DFT results

HISS gives In2PSb (space group No. 160) a mean atomic volume of 30 A^3/atom.
r2SCAN gives BeMgZn2Te4 (space group No. 111) a ρ of 4.955 g/cm^3, a mean nearest-neighbour (NN) spacing of 2.568 angstrom, a unit cell dimension a of 6.124 angstrom, a unit-cell parameter c of 6.026 angstrom, a mean nearest-neighbour (NN) distance of zinc for a coordination number of 4 of 2.660 angstrom and a mean nearest-neighbour (NN) distance of magnesium for a coordination number of 4 of 2.748 angstrom.